Calculated properties

bare β-Si3N4(0001), F atom (in F3W; bonded to W, and to Si of the surface) of the adsorbed product of the step WF5* → WF4* + F* (earlier: WF6 dissociates at its bond to F), coverage 0.67 per nm²; r2SCAN ΔSCF on r2SCAN+rVV10 geometries (remark: not checked against measurements; the surface is metastable, as it has a lower form; the product may have lower forms); F 1s BE shift (reference: F attached to W in WF6 vapor): -1.19 eV; initial-state term of ΔE_B(F 1s) relative to F attached to W in WF6 gas: -0.32 eV; final-state relaxation contribution to the F 1s chemical shift from fluorine bonded to tungsten in the free WF6 molecule: -0.87 eV
a 6-atom Rh cluster on bare hexagonal La2O3(0001), unreacted with the surface; r2SCAN+rVV10 (remark: this method missed its lab check); E_upright/heaped − E_flat: -1.02 eV
interstitial H atom in the subsurface layers of the Co/Si-terminated CoSi2(110) slab, most favorable subsurface site in the top 2.15 Å for the most weakly adsorbed atom at a coverage of 9.9 H atoms per nm² (8 per supercell), the rest left on the surface; rev-vdW-DF2; lowest of three vibrational eigenfrequencies with only the H atom free to move: 548 cm^-1; wavenumber ν̃ of the second highest of three localised hydrogen vibrations in a static lattice: 772 cm^-1; frequency ν of the stiffest of the three localized H modes with the host held fixed: 1430 cm^-1
Ta at the coincidence interface of Cu(111) with two sheets of graphene, interfacial area of 0.66 nm² per solute, 12:13 surface-cell matching, rotated 16.1°, strains of -1.5% and -1.5% applied to the graphene; r2SCAN+rVV10 (remark: not checked against measurements; an idealized interface, with no sites tried inside the graphene); free-surface segregation energy from a substitutional site in bulk Cu (negative if bound) (solute on the graphene fracture surface): 5.53 eV
TiO2(001) (anatase, hydroxylated, terminal OH at 4.7 nm⁻²), C atom (bonded to 3 H and C) of intact adsorbed Si(nPr)(OMe)3, θ = 0.78 nm⁻²; r2SCAN+rVV10 (remark: the real surface's full reconstruction is left out); C–H bond length: 1.09 angstrom; internuclear distance of the carbon-carbon bond: 1.52 angstrom; height above the topmost non-hydrogen atom of the adsorbate-free surface: 2.9 angstrom
diffusive transport of palladium along the Cu(111)/TiN(111) coincidence interface (TiN terminated by Ti), domain-matched at 4:3 surface unit cells, 30° twist, TiN carrying strains of -2.4% and -2.4%; r2SCAN meta-GGA (remark: this method missed its lab check; an idealized interface); relative stability of substitutional Pd (energy above the lowest-energy Pd state there): 0.00 eV; energy difference between the substitutional Pd–vacancy pair on Cu sites and the most stable state of Pd there: 0.90 eV
diamond cubic Si (Fd-3m, #227), selenium-aluminum pair (Se(Si)–Al(Si)), overall spin moment 0 μB when the defect charge is +1, 1 μB when it is 0; HISS (remark: such barriers missed their lab check, and real ones can be far lower); non-radiative electron-capture barrier by Marcus theory, starting from charge state +1: 0.14 eV
second transition state in the aqueous cleavage of the Si-N bond of Si(NHSiH3)(NH2)2-NHSiH3 (a cluster model of silicon nitride) by F⁻ with NH4⁺, 3 further explicit waters, etchant at 1 mol/L, its parts already together, associative path; at this point: H transfer; ωB97M-V/SMD//B3LYP-D4; Wiberg index of the scissile Si–N bond to the leaving group: 0.50; IAO charge on the central Si atom: 1.73 e; net atomic charge of the leaving N from IAO population analysis: -1.06 e
perovskite PbTiO3, (111) film at -2% biaxial strain, space group P1, pseudocubic axes a ≤ b ≤ c; GGA-PBEsol (remark: the same calculation in r2SCAN+rVV10 missed its lab check; functionals give different space groups; the cell is polar, so this may be a frozen ferroelectric's response; r2SCAN+rVV10 missed a lab check of how strain shifts anatase's soft mode); soft-mode frequency along the a axis: 62 cm^-1; frequency of the soft mode polarized along b: 62 cm^-1; soft-mode wavenumber along c: 62 cm^-1; soft-mode fraction of the ionic dielectric tensor component ε_ion,aa: 0.32; relative weight of the soft mode in the phonon part of the permittivity (E ∥ b): 0.62; soft-mode fraction of the ionic dielectric tensor component ε_ion,cc: 0.35
fluorinated bixbyite In2O3(111) slab with 3.4 bridge-site F atoms per nm² of surface, surface In atom (bonded to 4 O, and to F of the adsorbate; 1.2 Å below the adsorbate-free surface's top heavy atom) beside reacted MoF6 (split into F5MoO (with O from the slab, on In) and F (on In)), θ = 0.56 nm⁻²; r2SCAN ΔSCF on r2SCAN+rVV10 geometries (remark: its lab check passed, but had no case like this; other products may be lower); ΔE_B(In 3d5/2) relative to the substrate line: 0.44 eV; initial-state part of BE(In 3d5/2) − BE(substrate In 3d5/2): 0.26 eV; screening component of the substrate-referenced indium 3d5/2 binding-energy shift: 0.18 eV
Re (P63/mmc); PBEsol on rescaled r2SCAN geometries (remark: not checked against measurements); area-normalised bulk conductance in the ballistic limit ([1-100] direction, 300 K): 1.16 ×10¹⁵ S/m²
initially bare Mo(110), then modified (added S: 3.6 per nm²), recoil ejection of Mo from the surface, kick along the outward normal to the Mo atom, which has 10 Mo-Mo and 1 Mo-S bonds to the surface and lies 1.68 Å below the highest atom, 0.84 nm² cell at 0 K, one trajectory after a recoil of 8.081 eV; r2SCAN molecular dynamics; displacement of Mo along the outward surface normal after 135.73 fs: 3.52 angstrom; displacement of Mo along the outward surface normal after 173.95 fs: 4.03 angstrom; displacement of Mo along the outward surface normal after 216.42 fs: 4.52 angstrom
C (Fd-3m), Al on C's site at the intrinsic stacking fault on (111), charge 0, with its carrier, as in a heavily doped crystal; HSE06 on r2SCAN geometries (VASP) (remark: not checked against measurements; the cell has little or no gap); E_seg at the site nearest the fault plane, negative for binding: -0.680 eV
α-Ga2O3 (R-3c) doped with Ta on 1.56% of the Ga sites (6.5×10²⁰ cm⁻³), periodic neutral dopants, r2SCAN lattice of the undoped material, dopant site symmetry 1, SOC not included; LAK on r2SCAN geometries (remark: not checked against measurements; another form is close in energy, and other methods may prefer it); average position of the lowest minority-spin Ta d state in the conduction band above E_VBM: 5.59 eV; bottom of the lowest-lying minority-spin tantalum d band in the conduction band above the valence-band edge: 5.51 eV; top of the lowest spin-minority Ta d-derived band in the CB, measured from the VBM: 5.69 eV; percent occupancy of the lowest minority-spin Ta d resonant level in the conduction band: 0.0 %; localization on Ta of the lowest minority-spin Ta d level in the CB: 70 %
S vacancy plus H close to the interface between amorphous HfO2 and a WS2 monolayer, 1.5 Å from interface 1, on the WS2 monolayer side; HSE06+D3(BJ) (remark: one site in one model; the passivant doesn't stay bonded at the defect; its depth differs with its charge; this method missed its lab check); energy separation from the monolayer WS2 VBM up to the (+1/0) transition level: 1.37 eV; energy separation from the monolayer WS2 VBM up to the (0/-1) transition level: 1.91 eV
monoclinic HfO2 (P21/c, #14), palladium at the hafnium position, charge +2, spin 1, about C1 symmetry, nucleus: O with 3 Hf at 2.03 to 2.19 Å, 2.7 Å from the atom with the most spin; PBEsol on HSE06 geometries; ¹⁷O Fermi contact term: -3.96 MHz; A_dip(¹⁷O) (A∥ = A_iso + 2A_dip): -7.49 MHz; nuclear quadrupole coupling constant of ¹⁷O: -1.65 MHz; Voronoi spin population of the atom: 0.102 electrons
the reactant complex of the gas-phase ligand exchange TiH2Br2 + BH3 → TiH3Br + BH2Br, singlet; ωB97M-V//ωB97X-D3(BJ) (remark: not checked against measurements); enthalpy relative to the separated reactants at 298 K: -213.2 kJ mol⁻¹
amorphous In-Ga-Zn oxide (In:Ga:Zn = 2:1:2), O atom (neighbours Zn at 1.92 Å (which has 4 O), Zn at 1.95 Å (4 O), Zn at 1.96 Å (4 O), In at 2.13 Å (5 O)), defect-free, quenched sample 5; r2SCAN meta-GGA (remark: not checked against measurements; a learned potential made the glass); O 1s binding energy shift without final-state effects, relative to the O average in the defect-free film: -0.43 eV
cubic Sc2O3 (Ia-3, #206), vacancy-zirconium pair (Va(O)–Zr(Sc)), ground-state configuration in each charge state; HSE06 hybrid DFT (remark: its two charges lie on unlike sites or axes; not checked against measurements); donor level (+/0) above E_v: 4.88 eV; pressure coefficient of the (+1/0) charge transition level with respect to the valence band edge: 2 meV/GPa; pressure dependence of the (+1/0) level depth below E_C, d(E_C − E_T)/dP: 6 meV/GPa
Sn(NMe2)4 adsorbed on a free monolayer of WSe2, associative (non-dissociative) adsorption at 0.66 nm⁻²; r2SCAN+rVV10; adsorbate charge state from Bader charge analysis (net charge, electron gain negative): -0.01 e; vacuum energy level shift on adsorption: -0.33 eV
amorphous gallium-zinc oxide (1:1 Ga:Zn), Ga atom (bonded to 4 O; 3.85 Å from the defect) at interstitial H (charge -1; as a hydroxyl; nearest metals Zn at 2.5 Å, Zn at 2.6 Å, Zn at 3.0 Å, Ga at 3.0 Å and Zn at 3.2 Å); r2SCAN meta-GGA (remark: not checked against measurements; a learned potential made the glass; metals trap two of the electrons; without the cell's charged background, about 0.2 eV higher per unit of positive charge; with the core hole its sign may differ); Ga 1s binding energy shift without final-state effects, relative to the Ga average in the defect-free film: 0.19 eV; initial-state Ga 1s core-level binding energy shift relative to the same atom in the defect-free structure: -0.02 eV
amorphous Ti37Al27C36 with one added Sn atom, relaxed from the largest voids, site-averaged; r2SCAN meta-GGA (remark: this method missed its lab check; a learned potential made the glass; other atoms move most in some hops; an estimate, as the glass settled further at some sites; some hops don't start from their lowest state; single hops understate the barrier to diffusion); transition-state solution energy for the easiest hop, relative to bulk tin: 2.65 eV
β-SiC, magnesium at the silicon position, 3C polytype, charge 0, spin 1, about C3v symmetry, nucleus: Si with 4 C at 1.84 to 1.89 Å, 1.84 Å from the atom with the most spin, mean of 3 alike; PBEsol on HSE06 geometries (remark: the isotropic part lacks core polarization); isotropic part of the ²⁹Si hyperfine tensor: 7.52 MHz; anisotropic ²⁹Si hyperfine constant b (A∥ = a + 2b): 0.17 MHz
gaseous YH(NEtMe)2, name: bis(ethylmethylamido)hydridoyttrium; ωB97M-V//ωB97X-D3(BJ) (remark: not checked against measurements); vertical ionisation energy (VIE): 7.67 eV; AIE (cation rearranges): 6.96 eV; vertical EA: 0.07 eV; adiabatic electron affinity (AEA): 0.38 eV; anion VDE: 0.60 eV
isolated Cr adatom on Al(100); r2SCAN+rVV10 (remark: this method missed its lab check on barriers); hopping diffusion barrier E_hop along the lowest-barrier direction: 0.672 eV; exchange diffusion barrier with a surface atom: 0.435 eV
bromine-doped R3m InGaZnO4 with a dopant concentration of 1.4×10²¹ cm⁻³ (2.78% of the oxygen sites), Ga and Zn in separate layers, periodic neutral dopants, site beside 1 Ga and 3 Zn, undoped r2SCAN lattice, site symmetry m, no SOC; r2SCAN meta-GGA (remark: not checked against measurements); band velocity at the Fermi surface normalized to the undoped band's (corrected for the dopant array's band folding): 1; Bloch spectral weight of the unfolded band at the Fermi level E_F: 96 %; site-projected band weight on Br (Fermi surface): 1.2 %; projected weight of the undoped band on the atom to be replaced, at the Fermi surface: 1.2 %
the gas-phase dissociative ionization e⁻ + Ni(OH)(hfac) → Ni(OH) + hfac⁺ (rearranged) + 2 e⁻, hfac: hexafluoroacetylacetonato; r2SCAN-D4//ωB97X-D3(BJ) (remark: not checked against measurements); thermochemical onset at 0 K: 14.68 eV
amorphous InGaZnO_x (In/Ga/Zn molar ratio 2/1/1), O atom (bonded to 2 In, 1 Ga and 1 Zn; 3.87 Å from the defect) at an O vacancy with one H 2.1 Å away (charge -1; as H on metal; the missing O was bonded to 2 In and 1 Ga; the metals nearest to the vacant site are Ga at 1.5 Å, In at 1.7 Å, In at 2.3 Å, Ga at 3.8 Å and In at 3.9 Å); r2SCAN meta-GGA (remark: not checked against measurements; a learned potential made the glass; metals trap two of the electrons, and in HSE06 such forms are almost never as stable as charge +1; without the cell's charged background, about 0.2 eV higher per unit of positive charge; with the core hole its sign may differ); O 1s binding energy shift without final-state effects, relative to the O average in the defect-free film: 0.10 eV; initial-state O 1s core-level binding energy shift relative to the same atom in the defect-free structure: 0.08 eV
α-cristobalite SiO2(101) with 4.9 single silanols per nm², reaction O-AlMe2* + Me2NNH2 → O-AlMe(NHNMe2)* + CH4 (co-reactant's ligand exchange; following O-H* + AlMe3 → O-AlMe2* + CH4; the grafted Al is bonded to one O and one OH of the surface), 1.63 nm² cell; HSE06-D3(BJ)//r2SCAN+rVV10 (remark: not checked against measurements); reaction energy from separated reactants to separated products at the most favorable site found: -1.35 eV; reaction energy from isolated reactants to adsorbed products (before desorption): -0.96 eV
gaseous SnMe3Br, name: bromotrimethyltin; binary-encounter-Bethe (BEB) theory on G0W0 levels//ωB97X-D3(BJ) (remark: not checked against measurements); total cross section for ionization by electron impact at 70 eV: 18.3 Å²; total cross section for ionization by electron impact at 100 eV: 17.2 Å²; total cross section for ionization by electron impact at 200 eV: 13.0 Å²; total cross section for ionization by electron impact at 500 eV: 7.34 Å²; total cross section for ionization by electron impact at 1000 eV: 4.37 Å²
Si-rich a-SiN:H with 13 at.% H (Si52N56H16 model), reaction Si-Si + HCl → Si-Cl + H-Si of one molecule with one Si-Si bond, one 2.43 Å target bond screened for a low TS, attacked Si coordinated by 3 N and 1 Si, leaving Si coordinated by 1 H, 2 N and 1 Si at 106°, 110° and 117° to the bond; r2SCAN+rVV10 (remark: the glass is a bond-switching model; the highest of 2 saddles; the attacked bond doesn't fully break; a higher saddle may lie on the way); zero-point energy correction to the transition-state energy relative to the free gas and the empty glass: -0.01 eV
reaction Cu(acac)* → Cu(CH3C(O)CHC(CH2)O)* + H* on Al/Cu-terminated θ-CuAl2(101), acac: acetylacetonate; harmonic transition-state theory on rev-vdW-DF2 (remark: this method missed its lab check on barriers; a lower minimum than the products' lies just after the saddle); log10 k_b (s⁻¹ per site, unit coverages) at 300 °C: 6.0